First-principles data

HISS run on O vacancy near the amorphous Al₂O₃/amorphous SiO₂ interface, in the amorphous SiO₂, 0.5 Å away from interface 1 (remark: one site in one model; includes a wider rearrangement of the stack; the same calculation in HSE06 missed its lab check) finished: (+2/0) charge transition level above the VBM of amorphous Al₂O₃ = 3.17 eV
HSE06 hybrid DFT run on N on O's site near the interface of Al2O3 on Al0.25Ga0.75N(0001), 1.0 Å into the amorphous Al2O3 from interface 1, the Ga face, (0001), of Al0.25Ga0.75N against Al2O3, at a site bonded to 2 Al + 1 Ga (remark: one site in one model; the glass itself may hold the carrier; a nearby site is lower; a lower state of another sort isn't counted; includes a wider rearrangement of the stack; not converged with the cell's size; this method missed its lab check) finished: (+3/+2) charge transition level above the VBM of amorphous Al₂O₃ = 0.97 eV, EC − Et (+3/+2, a-Al₂O₃) = 4.47 eV